| crystal | symmetry | case | method | remark | theoretical band-gap energy [eV] |
|---|---|---|---|---|---|
| Lu₆TeSSe | Cm | in the unit cell of Sc₆TeSSe | DFT (PBEsol) | - | 0.00 |
| CuCo₂Zr₃ | P4/mmm | under biaxial strain of +1% in the (001) plane, other dimensions fixed | DFT (PBEsol) | - | 0.00 |
| RhZr₈ | I4/mmm | in the unit cell of Nb₈Rh | hybrid DFT (HSE06) | - | 0.00 |
| B₇As₃Sb₄ | R3 | - | GLLB-SC | - | 1.39 |
| HgPbCs₂Cl₆ | P4/mmm | 33% unlike-species pairs, P4/mmm ordering | DFT (PBEsol) | doubtful: the gap is so narrow that the bands may be crossed or inverted | 0.05 |
| AlFeKH₆ | P312 | in the unit cell of KOsAlH₆ | evGW0@PBEsol | - | 2.22 |
| BaSr4SnS6 | C2/m | - | hybrid DFT (HSE06) | - | 2.71 |
| TaFeTe₃ | P2₁/m | FM ordering | rev-vdW-DF2 | - | 0.00 |
| FeMn₅ | Amm2 | - | hybrid DFT (HSE06) | - | 0.00 |
| GaLiNaSbS₄ | P2/m | - | hybrid DFT (HSE06) | - | 0.90 |
| In₂Fe | Fddd | - | hybrid DFT (HSE06) | not the ground state | 0.00 |
| SnCd₂SSe₂ | P3̄m1 | in the unit cell of Pb₂SnSSe₂ | DFT (PBEsol) | - | 0.00 |
| In₂Sb₂STe₅ | - | two-dimensional structure, in the unit cell of Bi₂Sb₂STe₅ | hybrid DFT (HSE06) | - | 0.24 |
| CdPbSe₂ | Amm2 | - | r²SCANh | doubtful: the step to a band edge, which was taken from another method's bands, may not hold here | 0.18 |
| Al₅Ir₂Nb | I4/mmm | in the unit cell of NbNi₂Al₅ | hybrid DFT (HSE06) | - | 0.00 |
| TiRh4Zn2Ge | P4/mmm | -1% biaxial strain in the (001) plane | r²SCAN+SOC | - | 0.00 |